crystal	method	remark	result
one Nb atom on free-standing pristine monolayer GaS	HSE06+rVV10 on r²SCAN+rVV10 geometries	not checked against measurements; the top is a crossing of two electronic states; a trap on the path costs more to leave; the highest hop lies on one face, not in the crossing	barrier to pass through the sheet from where it lands 0.05 eV
one Al atom adsorbed on 2% biaxially tensile-strained free-standing pristine graphene	r²SCAN+rVV10	not checked against measurements	barrier to pass through the sheet from where it lands 8.27 eV
one ruthenium atom on an unsupported 1H-MoTe2 monolayer with a pair of tellurium vacancies stacked directly above one another in the two faces	rev-vdW-DF2 on r²SCAN+rVV10 geometries	not checked against measurements; assumes that the spin changes freely; leaving the opening costs more	barrier to pass through the sheet from where it lands 0.57 eV
isolated Li adatom on free-standing graphene containing a Stone-Wales defect	r²SCAN+rVV10	not checked against measurements	barrier to pass through the sheet from where it lands 3.34 eV
free-standing h-BN monolayer with one B vacancy, the 3 atoms bordering it swapped for O, plus one V adatom	HSE06+rVV10 on r²SCAN+rVV10 geometries	not checked against measurements; assumes that the spin changes freely	barrier to pass through the sheet from where it lands 1.90 eV
one Au atom on free-standing monolayer h-BN with a four-atom hole (one N and its three neighbours) whose 6 rim atoms each carry one H	HSE06+rVV10 on r²SCAN+rVV10 geometries	not checked against measurements	barrier to pass through the sheet from where it lands 1.24 eV
single Mn atom on unsupported 1H-phase WSe2 monolayer with one substitutional O at an upper-face Se site	rev-vdW-DF2 on r²SCAN+rVV10 geometries	not checked against measurements; assumes that the spin changes freely	barrier to pass through the sheet from where it lands (from above) 1.33 eV; barrier to pass through the sheet from where it lands (from below) 0.71 eV
one Ru atom on free-standing monolayer 1H-WS2 with two neighbouring empty S columns	HSE06+rVV10 on r²SCAN+rVV10 geometries	not checked against measurements; assumes that the spin changes freely; leaving the opening costs more	barrier to pass through the sheet from where it lands 2.04 eV